{"formula": "aqueous [PdCl(OH)(H2O)2]", "case": "square planar, singlet", "xc": "B3LYP-D4/C-PCM with 12 explicit outer waters", "d_avg(Pd–Cl) [Å]": 2.316, "average Pd–O distance to the hydroxo ligands [Å]": 1.987, "d_avg(Pd–OH₂) [Å]": 2.091, "hydrogen-bond number N_HB (donor: solute, acceptor: outer waters)": 4, "number of solute–outer water hydrogen bonds with the solute as acceptor": 5}